DFT results

When In$_{4}$Ag$_{3}$Ba (space group P4/mmm, no. 123) is calculated with DFT (PBEsol), the density of states within about 0.4 eV of the Fermi energy is 0.431 states/eV per atom.
We ran BLYP on Ta$_{4}$SrO$_{11}$ (space group P6$_{3}$22, no. 182) (remark: doubtful: it includes the strain energy of another functional's geometry) and found that its ΔH$_{f}$ is -3.24 eV per atom.
We ran MACE-MPA-0 (machine-learned potential) on HgZn$_{2}$Cd$_{3}$O$_{6}$ (space group C2/m, no. 12) (remark: doubtful: the cell and its end members may not have kept one structure) and found that its enthalpy of mixing ΔH$_{mix}$ from the R$\bar{3}$m end members CdHgO$_{2}$ and CdZnO$_{2}$ is 68.95 meV atom⁻¹.
We ran SOGGA on SnNiLaSi (space group Cmcm, no. 63) (remark: doubtful: it includes the strain energy of another functional's geometry) and found that its ΔH$_{f}$ is -0.83 eV per atom.
We ran hybrid DFT (HSE06) on CuSr$_{2}$O$_{2}$ClI(100) surface (space group I4mm, no. 107) (film 9.9 angstroms in thickness) (remark: doubtful: it includes the strain energy of another functional's geometry) and found that its specific surface energy is 0.77 J m⁻².
We ran BLYP on the (10-10) surface of Cs2LiCrBr6 (space group P-3m1) (12.9 Å film) and found that its electron affinity χ is 3.22 eV.
We ran HSE12 on TiBaS$_{4}$(001) surface (space group C2/c, no. 15) (film 11.1 angstroms in thickness) and found that its ionisation energy is 5.96 eV.
When the neutral V$_{Sb}$ defect (site 2 of 3) in Ni$_{3}$La$_{4}$Sb$_{8}$ (space group Fmm2, no. 42) (supercell size: 30 atoms, reference: pure elements) is calculated with hybrid DFT (HSE06) (remark: doubtful: it includes the strain energy of another functional's geometry), the energy of formation is 1.27 eV.
When Al$_{4}$CuNi (space group P$\bar{3}$m1, no. 164) is calculated with DFT (PBEsol), the lowest optical phonon frequency at Γ (imaginary shown as negative) is 78.72 1/cm.
When PdCoTi$_{4}$ (space group P4/mmm, no. 123) is calculated with DFT (PBEsol), the density of states within about 0.4 eV of the Fermi energy is 0.850 states/eV per atom, the spin polarization ratio near the Fermi energy is -0.24 % and the max. atomic spin moment m$_{s}$ is 0.506 Bohr magnetons.
We ran hybrid DFT (HSE06) on BiHgBaNa(110) surface (space group F$\bar{4}$3m, no. 216) (film 8.5 angstroms in thickness) and found that its calculated E$_{g}$ (direct) is 0.694 eV.
When Sn$_{4}$InSr(010) surface (space group Immm, no. 71) (film 10.5 angstroms in thickness) is calculated with DFT (PBEsol), the mean nearest-neighbour (NN) spacing is 3.063 Å, the extent of the slab's atomic coordinates along the surface normal is 9.951 Å and the shortest interatomic distance d$_{min}$ is 2.952 Å.
When the neutral v$_{O}$ defect (next to 5 Mg and 1 V) in ZnVMg$_{6}$O$_{8}$ (space group P4/mmm, no. 123) (simulation box of 32 atoms) is calculated with hybrid DFT (HSE06), the average outward displacement of the defect's nearest neighbors is -0.003 Å and the largest displacement of a host atom is 0.100 Å.
We ran DFT (r2SCAN) on Mo$_{3}$N$_{2}$(10$\bar{1}$1) surface (space group R$\bar{3}$c, no. 167) (film 6.2 angstroms in thickness) and found that its density of states within about 0.2 eV of the Fermi energy is 0.604 states/eV per atom.
We ran BEEF-vdW on the Mg$_{Zn}$ defect in ZnFe$_{4}$Ti (space group F$\bar{4}$3m, no. 216) (1 in every 4 substituted) (remark: doubtful) and found that its density of states within about 0.4 eV of the Fermi energy is 0.863 states/eV per atom, its spin polarization ratio near the Fermi energy is -14.16 %, its M$_{tot}$ per cell is 24.62 Bohr magnetons and its max. atomic spin moment m$_{s}$ is 1.870 Bohr magnetons.
When the Ga$_{Ge}$ defect in Rh$_{3}$BaGe$_{2}$ (space group Imma, no. 74) (1 in every 12 substituted) is calculated with optPBE-vdW (remark: doubtful: it includes the strain energy of another functional's geometry), the substitution energy is 0.08 eV.
We ran DFT (PBEsol) on the neutral V$_{F}$ defect in KBrF$_{4}$ (space group I4/mcm, no. 140) (supercell size: 24 atoms, reference: pure elements) and found that its energy of formation is 2.64 eV.
We ran hybrid DFT (HSE06) on Al$_{3}$ZnNi$_{4}$(110) surface (space group P4/mmm, no. 123) (film 6.1 angstroms in thickness) and found that its calculated band gap E$_{g}$ is 0.00 eV.
When RuTl$_{2}$Cl$_{2}$Br$_{4}$(001) surface (space group C2/m, no. 12) (film 17.5 angstroms in thickness) is calculated with DFT (r2SCAN), the specific surface energy is 0.09 J m⁻².
We ran r²SCAN+SOC on the neutral V$_{Hf}$ defect (4-fold site) in a sheet of Hf$_{2}$S$_{3}$Te (supercell size: 36 atoms, reference: pure elements) (remark: doubtful: it includes the strain energy of another functional's geometry) and found that its energy of formation is 6.37 eV.
When the neutral V$_{In}$ defect in InSc$_{2}$MgN (space group P4/mmm, no. 123) (simulation box of 30 atoms) is calculated with DFT (r2SCAN), the density of states within about 0.4 eV of the Fermi energy is 0.358 states/eV per atom.
When PdMgCa(001) surface (space group Pnma, no. 62) (film 12.6 angstroms in thickness) is calculated with DFT (PBEsol), the work function Φ is 2.89 eV.
We ran DFT (LDA) on the Zn$_{Ga}$ defect (site 1 of 3) in AlGa$_{3}$N$_{3}$P (space group Pm, no. 6) (1 in every 12 substituted) (remark: doubtful: it includes the strain energy of another functional's geometry) and found that its substitution energy is 0.54 eV.
We ran DFT (PBEsol) on the neutral V$_{Ni}$ defect (site 4 of 5) in Ni$_{14}$MoGe (space group P4/mmm, no. 123) (simulation box of 32 atoms) and found that its density of states within about 0.4 eV of the Fermi energy is 1.444 states/eV per atom, its spin polarization ratio near the Fermi energy is -23.19 %, its M$_{tot}$ per cell is 5.772 Bohr magnetons and its max. atomic spin moment m$_{s}$ is 0.528 Bohr magnetons.